crystal; space group; system; functional; work of adhesion to GaN(101̄0) (r2SCAN) [J/m2]
Sc₆In₂B; Fm3̄m; partner: GaN(10-10), face: (3 1 1); r²SCAN; 2.72